{"formula": "Al1 Mg2 Pd1", "sg": "P6_3/mmc", "xc": "optB88-vdW", "remark": "doubtful: it includes the strain energy of another functional's geometry", "ΔH_f [eV per atom]": -0.53}
{"formula": "Li3 Na5 O4", "sg": "P-43m", "xc": "PBEsol+D3(BJ)", "ΔH_f [eV per atom]": -1.52}
{"formula": "In2GaAlP4", "sg": "Pm", "xc": "HISS+SOC", "calculated VBM–CBM gap [eV]": 2.12, "measured": "Al0.25Ga0.25In0.5P (alloy, F-43m): band gap 2.25 eV (disordered alloy, at direct-indirect crossover composition)"}
{"formula": "Ag1 Ca3", "sg": "Pm-3m", "xc": "HSE06", "density of states within about 0.2 eV of the Fermi energy [states/eV per atom]": 0.723, "mean carrier speed at the Fermi energy [10⁵ m/s]": 3.836}
{"formula": "Al1 F6 Li2 Na1", "sg": "R-3", "xc": "r2SCAN0", "calculated lowest direct bandgap [eV]": 11.67}
{"formula": "Al1 N3 Sc2", "sg": "C2/m", "case": "on the lattice of Sc2GaN3", "xc": "evGW@r2SCAN", "calculated VBM–CBM gap [eV]": 1.74}
{"formula": "Ag2ZnSiSe2S2", "sg": "C2", "xc": "r2SCAN", "mass density [g/cm3]": 4.933, "average distance from each atom to its closest neighbor [angstrom]": 2.310, "a [angstrom]": 8.242, "b [angstrom]": 10.49, "unit-cell edge length c [angstrom]": 5.738, "conventional unit cell angle β [°]": 133.9}
{"formula": "Ga1 Ta1 V1", "sg": "Imma", "case": "+1% biaxial strain in the (100) plane", "xc": "HSE06", "lowest zone-center optical phonon frequency (negative if imaginary) [cm-1]": 106.3}
{"formula": "N4 Nb1 Ta2 V1", "sg": "Pmm2", "xc": "PET-OMat-S (machine-learned potential)", "bulk modulus B [GPa]": 329}
{"formula": "C2 Nb1 Ta2", "sg": "R-3m", "xc": "r2SCAN", "ρλ product along [001] [10⁻¹⁶ Ω m²]": 9.516}
{"formula": "Au1 Ni2 Pd1 Sn8", "sg": "I4/mmm", "xc": "SCAN", "remark": "doubtful: it includes the strain energy of another functional's geometry", "ΔH_f [eV per atom]": -0.19}
{"formula": "Cu2 Si1 Sr1", "sg": "P6_3/mmc", "case": "on the lattice of CaCu2Si", "xc": "r2SCAN+SOC", "density of states within about 0.2 eV of the Fermi energy [states/eV per atom]": 0.303}
{"formula": "CuAl2AsSe2", "sg": "I-4m2", "xc": "PBEsol", "m_e* [m_e]": 0.13}
{"formula": "Al3 In1 P3 Sb1", "sg": "P3m1", "xc": "r2SCAN", "a [angstrom]": 4.057, "unit-cell edge length c [angstrom]": 13.40, "mass density [g/cm3]": 3.568, "average distance from each atom to its closest neighbor [angstrom]": 2.436}
{"formula": "Al2 As1 B1 P2", "sg": "I-4m2", "case": "-1% uniaxial strain along [100]", "xc": "PBEsol", "strain energy per atom [meV per atom]": 0.875, "uniaxial stress (tension positive) [GPa]": -1.547}
{"formula": "K1 P1 Sn1", "sg": "P3m1", "xc": "PBEsol", "Debye temperature from elastic constants [K]": 238.6}